| compound | space group | case | method | remark | result |
|---|---|---|---|---|---|
| methyl-terminated OSG (SiCOH) with Me/Si ≈ 0.33 (Si30C10O55H30 cell) | - | reaction Si-O + H2 → Si-H + H-O of one molecule with one Si-O bond, attack on the Si of an SiO4 unit at one 1.63 Å bond chosen for a low saddle point, leaving O shared by 2 Si with a bridging angle of 126° | PBE0-D3(BJ) on r²SCAN+rVV10 geometries | the glass is a bond-switching model | calculated electronic gap of the cell at k = 0 before the gas molecule enters 8.08 eV; calculated Γ-point band gap of the supercell in the pre-reaction complex 8.13 eV; calculated E_g(Γ) at the transition state 8.12 eV; calculated supercell band gap at Γ in the product state 8.10 eV |
| amorphous InGaZnO4 (a-InGaZnO4) | - | Ga atom (bonded to 4 O; 3.86 Å from the defect) at interstitial H (charge -1; as H on metal; nearest metals Zn at 1.7 Å, In at 1.8 Å, Ga at 2.9 Å, Zn at 3.0 Å and In at 3.2 Å) | r2SCAN | not checked against measurements; a learned potential made the glass; usually not the lowest form at this charge; includes a lasting rearrangement of the glass; without the cell's charged background, about 0.2 eV higher per unit of positive charge; with the core hole its sign may differ | initial-state gallium 1s core-electron binding energy minus its mean value in the film without defects -0.05 eV; defect-induced initial-state shift in the Ga 1s binding energy of the same atom -0.04 eV |
| the reaction SiI3OH* → SiI2OH* + I* on Mo/Si-terminated tetragonal MoSi2(110) | - | - | optB88-vdW//rev-vdW-DF2 | the same calculation in rev-vdW-DF2 missed its lab check; the barrier may be too low, as DFT didn't follow the whole path | activation energy (E_a) relative to the adsorbed reactant state 0.13 eV; apparent activation barrier, referenced to the gas-phase reactant -2.90 eV |
| stack of MoS2, WS2 and WS2 (bottom to top) in AbA BcB CbC stacking | - | stacking listed bottom to top, anions in uppercase, layers strained to a common in-plane lattice constant | LDA | not checked against measurements | van der Waals gap between the facing atomic planes of layers 1 and 2 from the bottom 2.918 Å; van der Waals gap between the facing atomic planes of layers 2 and 3 from the bottom 2.946 Å |
| amorphous silicon oxyfluoride (SiOF) whose F atomic fraction is 7% (represented by Si36F8O68) | - | reaction Si-O + HCl → Si-Cl + H-O of one molecule with one Si-O bond, at one 1.59 Å bond picked as typical, with the attacked Si bonded to 1 F and 3 O, and the leaving O to 2 Si at an angle of 153° to the bond, at the transition state | r²SCAN+rVV10 | the glass is a bond-switching model; the attacked bond doesn't fully break | net atomic charge on the attacked Si (Bader) 3.21 e; net Bader charge on the departing O -1.54 e; Bader charge of the molecule-derived Cl -0.74 e; Bader charge of the transferred hydrogen 0.68 e |
| SnEt4 adsorbed on α-cristobalite SiO2(101) with 4.9 single silanols per nm² | - | intact molecule, surface coverage 0.61 nm^-2 | HSE06-D3//r²SCAN+rVV10 | the same calculation in r2SCAN+rVV10 missed its lab check | electronic adsorption energy ΔE_ads, exothermic negative -0.76 eV |
| EtCpH* on Ir(211) | - | EtCpH: 1-ethylcyclopentadiene | r²SCAN+rVV10//rev-vdW-DF2 | the same calculation in rev-vdW-DF2 missed its lab check on binding energies | G_ads (harmonic), 10 Pa, 200 °C -2.49 eV; G_ads (harmonic), 10 Pa, 300 °C -2.19 eV; G_ads (harmonic), 10 Pa, 400 °C -1.89 eV |
| amorphous Al2O3 with 7.2 OH/nm² | - | reaction SiH3(nBu) → SiH2(nBu)* + H* (SiH3(nBu) = butylsilane), 1.11 nm² surface unit cell | r²SCAN+rVV10 | one patch of a glass that a learned potential made; the slab has a lower form | Bader net atomic charge of the reacting O at the saddle point -1.75 e; Bader net atomic charge of the reacting Al at the saddle point 2.54 e; Bader net atomic charge of the reacting Si at the saddle point 2.92 e; Bader net atomic charge of the reacting H at the saddle point -0.74 e |
| MgCp2 adsorbed on Si(111), with one CH3 on each top Si atom | - | intact molecule, surface coverage 0.87 nm^-2 | HSE06-D3//r²SCAN+rVV10 | not checked against measurements | electronic adsorption energy ΔE_ads, exothermic negative -0.40 eV |
| Li2Ni12P7 | P-6 | r2SCAN structure | r²SCAN + Boltzmann transport with a constant mean free path | this method missed its lab check; a component's sign depends on the scattering that is assumed; so anisotropic that a polycrystal's value can lie far from the mean | initial slope dρ_H/dB of the ordinary Hall resistivity for B ∥ a at 295 K (negative if electron-like) 2.73 ×10⁻¹⁰ m³/C; ordinary part of the weak-field Hall coefficient at 295 K for H//c (R_H < 0 if electron-like) 0.063 ×10⁻¹⁰ m³/C; ordinary R_H at 295 K (low-field limit, directional average, negative if electron-like) 1.84 ×10⁻¹⁰ m³/C |
| bare Mo(110) | - | C atom (bonded to H, O and 2 C) of intact adsorbed AlMe2(OiPr), coverage 0.89 per nm² | r²SCAN+rVV10 | at best metastable, as a reacted form is lower | C-H bond distance 1.11 Å; C-O bond distance 1.46 Å; length of the C–C bond 1.51 Å; height h above the top non-H atom of the adsorbate-free slab 2.9 Å |
| isolated neutral Ar–Tl atom pair | - | lowest state found, E(AB) − E(A) − E(B) | scalar-relativistic CCSD(T) | not checked against measurements; lacks spin-orbit coupling, which matters here | interaction potential at an internuclear distance of 1 Å 173.4 eV; interaction potential at an internuclear distance of 1.1 Å 116.5 eV; interaction potential at an internuclear distance of 1.2 Å 79.71 eV; interaction potential at an internuclear distance of 1.3 Å 55.15 eV; interaction potential at an internuclear distance of 1.4 Å 38.43 eV; interaction potential at an internuclear distance of 1.5 Å 26.92 eV |
| zinc-blende SiGe | F-43m | Ni on Si's site, an ordered alloy, net spin 2 μB at charge 0 and 1 μB at charge -1 | r2SCAN | the same atoms are lower as another defect; the spin is unsure; the carrier changes its orbital on the way; from an extrapolated curve; such barriers missed their lab check, and real ones can be far lower | E_b,n (classical, CC diagram, q = 0 before capture) 0.09 eV; classical hole trapping barrier from configuration-coordinate potential energy curves, defect charge -1 before capture 0.12 eV |
| tetragonal (P42/nmc) HfO2 | - | clamped to the polar phase's (011) plane at +2% biaxial strain, in its own lowest orientation | HSE06 on r²SCAN+rVV10 geometries | the same calculation in r2SCAN+rVV10 missed its lab check; the tetragonal cell is distorted, and is tetragonal only on average | energy relative to the polar orthorhombic Pca2_1 film 73.9 meV per formula unit |
| gas-phase ion-pair formation e⁻ + SiH2Me → SiHMe⁺ + H⁻ + e⁻ | - | - | CCSD(T)//ωB97X-D3(BJ) | not checked against measurements | thermochemical threshold at 0 K 10.53 eV |
| TiP-type HfAs | P6_3/mmc, No. 194 | at the r2SCAN equilibrium geometry | r²SCAN + spin-orbit coupling + Boltzmann transport with a constant mean free path | not checked against measurements | orbital contribution to the transverse MR ratio (3-axis avg., B·λ = 100 T·nm) 3.6 %; orbital contribution to the transverse MR ratio (3-axis avg., B·λ = 1000 T·nm) 110 %; longitudinal orbital MR (three-axis average, field × mean free path = 100 T nm) 1.7 %; longitudinal orbital MR (three-axis average, field × mean free path = 1000 T nm) 28 % |